r²SCAN gives Al₂Pd₈Si (space group C2/m) a DOS at the Fermi level of 0.32 per eV per atom.

r²SCAN gives Ti6MoCo5 (space group Immm) a DOS at the Fermi level of 0.50 per eV per atom.

r²SCAN predicts that BaMgIn2 (space group R-3m) has a DOS at the Fermi level of 0.51 per eV per atom.

r²SCAN gives Ba4SnBi (space group I41/amd) a DOS at the Fermi level of 0.32 per eV per atom.

r²SCAN gives Au₂MgSrLi (space group I4̄m2) a DOS at the Fermi level of 0.41 per eV per atom.

r²SCAN gives Mg₂Sr₅ (space group C2/c) a DOS at the Fermi level of 0.81 per eV per atom.

r²SCAN gives Al₅Cu₇Ti (space group Imm2) a DOS at the Fermi level of 0.31 per eV per atom.

r²SCAN gives Pt₂RhHf (space group P4/mmm) a DOS at the Fermi level of 0.72 per eV per atom.

r2SCAN+U predicts that In2Cr2F7 (space group Cmmm) has a DOS at the Fermi level of 0.15 per eV per atom.

r²SCAN gives Cu₂PtPd₉ (space group P4/mmm) a DOS at the Fermi level of 1.33 per eV per atom.

r²SCAN predicts that Al₃Zn₄Sc₂ (space group Cmce) has a DOS at the Fermi level of 0.59 per eV per atom.

r²SCAN predicts that Pt₂Ba₆N (space group P2₁/c) has a DOS at the Fermi level of 0.73 per eV per atom.